Simulation summary

## RhSi (Pnma), silicon vacancy (VSi)
PBEsol + transition-state theory with r²SCAN vibrations results
remark: the same calculation in r2SCAN missed its lab check on diffusion in compounds
log10 of the defect's own diffusion coefficient in cm²/s at 300 °C (along c): -16.7

## aluminum adatom on a (100)-oriented, Al-terminated surface of CsCl-structure RuAl, ideal bulk truncation, energetically most favorable termination
r²SCAN + transition-state theory with r²SCAN vibrations results
remark: this method missed its lab check on pure metals' adatoms; uses lower magnetic states in which it wasn't relaxed
log10 of the defect's own diffusion coefficient in cm²/s at 300 °C: -6.6
log10 of the surface mass-transport diffusivity δD in cm³/s at 100 °C (stoichiometric crystal): -44.1
log10 of the surface mass-transport diffusivity δD in cm³/s at 300 °C (stoichiometric crystal): -31.8
log10 of the surface mass-transport diffusivity δD in cm³/s at 400 °C (stoichiometric crystal): -28.4